DFT results

W [No. 223], hafnium diffusion by exchange with a vacancy, replacing tungsten, with a tungsten-site vacancy as its partner / optB86b-vdW on r2SCAN geometries (remark: the same calculation in r2SCAN missed its lab check on differences between solutes) / activation energy of diffusion with equilibrium vacancies: 6.52 eV / activation energy of diffusion at a fixed vacancy concentration: 2.92 eV
AlTi$_2$N [No. 194], sodium diffusion by exchange with a vacancy, replacing aluminum, with an aluminum-site vacancy as its partner / RPBE on r2SCAN geometries (remark: the same calculation in r2SCAN missed its lab check; diffusion in real samples may be far faster) / activation energy of diffusion with equilibrium vacancies (against bulk Al): 3.64 eV